Within r²SCAN with HSE06 band edges, a vacancy on the sulfur sublattice in tetragonal silver magnesium tin sulfide Ag₂MgSnS₄ (space group I-4) (remark: further charges may be stable) is found to have a number of unpaired electrons in the +2 charge state of 0.00, a number of unpaired electrons in the +1 charge state of 1 and a number of unpaired electrons in the 0 charge state of 0.00.

Within r²SCAN with HSE06 band edges, Si vacancy in Mg2SiSe4 (space group Pnma) is found to have a number of unpaired electrons in the -3 charge state of 1 and a number of unpaired electrons in the -4 charge state of 0.00.

Cl on O's site in C7H14N2O4 (space group P-1) (site 2i at 0.37 0.53 0.31) was studied in r²SCAN+rVV10 with HSE06 band edges, where its number of unpaired electrons in the +1 charge state equals 0.00, its number of unpaired electrons in the 0 charge state equals 1 and its number of unpaired electrons in the -1 charge state equals 0.00.

Antisite silicon on the magnesium sublattice in orthorhombic MgSiAsP (space group I2₁2₁2₁) was studied in r²SCAN with HSE06 band edges, where its number of unpaired electrons in the +2 charge state equals 0.00, its number of unpaired electrons in the +1 charge state equals 1 and its number of unpaired electrons in the 0 charge state equals 0.00.

Fluorine substituting for selenium in orthorhombic potassium copper niobium selenide KCu₂NbSe₄ (space group Ama2) (site 4b at 0.25 0.29 0.49) was studied in r²SCAN+rVV10 with HSE06 band edges, where its number of unpaired electrons in the +1 charge state equals 0.00, its number of unpaired electrons in the 0 charge state equals 1 and its number of unpaired electrons in the -1 charge state equals 0.00.

Within r²SCAN with HSE06 band edges, carbon substituting for oxygen in hexagonal zinc oxide ZnO (space group P6₃mc) (site 2b at 1/3 2/3 0.96) is found to have a number of unpaired electrons in the +4 charge state of 0.00, a number of unpaired electrons in the +3 charge state of 1, a number of unpaired electrons in the +2 charge state of 0.00, a number of unpaired electrons in the +1 charge state of 3, a number of unpaired electrons in the 0 charge state of 2 and a number of unpaired electrons in the -1 charge state of 1.

Interstitial Ti in SrTiO3 (space group P4mm) was studied in r²SCAN with HSE06 band edges (remark: further charges may be stable; By its imaginary polar vibration the perfect crystal would distort at 0 K, and these numbers are for the undistorted form), where its number of unpaired electrons in the +4 charge state equals 0.00 and its number of unpaired electrons in the +3 charge state equals 1.

Within r²SCAN with HSE06 band edges, Al on Ge's site in BaGeSi3O9 (space group P-6c2) (remark: further charges may be stable) is found to have a number of unpaired electrons in the 0 charge state of 1 and a number of unpaired electrons in the -1 charge state of 0.00.

Bromine substituting for selenium in orthorhombic CsAsSe₂ (space group Pbca) (site 8c at 0.14 0.03 0.42) was studied in r²SCAN+rVV10 with HSE06 band edges, where its number of unpaired electrons in the +1 charge state equals 0.00, its number of unpaired electrons in the 0 charge state equals 1 and its number of unpaired electrons in the -1 charge state equals 0.00.

Within r²SCAN+rVV10 with HSE06 band edges, Se on Cd's site in MgCd4Se5 (space group I-4) is found to have a number of unpaired electrons in the +2 charge state of 0.00, a number of unpaired electrons in the +1 charge state of 1, a number of unpaired electrons in the 0 charge state of 0.00, a number of unpaired electrons in the -1 charge state of 1 and a number of unpaired electrons in the -2 charge state of 0.00.

Within r²SCAN with HSE06 band edges, antisite strontium on the yttrium sublattice in monoclinic strontium yttrium aluminum oxide Sr₆Y₂Al₄O₁₅ (space group C2) (remark: further charges may be stable) is found to have a number of unpaired electrons in the +1 charge state of 0.00, a number of unpaired electrons in the 0 charge state of 1 and a number of unpaired electrons in the -1 charge state of 0.00.

Within r²SCAN with HSE06 band edges, lithium substituting for strontium in orthorhombic ordered Ba₀.₂₅Sr₀.₇₅O (space group Cmmm) (site 4f at 0.25 0.25 0.5) is found to have a number of unpaired electrons in the +1 charge state of 0.00, a number of unpaired electrons in the 0 charge state of 1 and a number of unpaired electrons in the -1 charge state of 0.00.